Q: What does r2SCAN+rVV10 give for a Co atom (bonded to 7 C) of intact adsorbed CoCp(CO)2 on TiO2(101) (anatase, clean surface) (0.86 nm⁻² coverage)?
A: The smallest bond length d(Co–C) is 1.69 Å, the maximum Co–C bond length is 2.10 Å and the z coordinate relative to the highest non-hydrogen atom of the slab without adsorbate is 2.7 Å.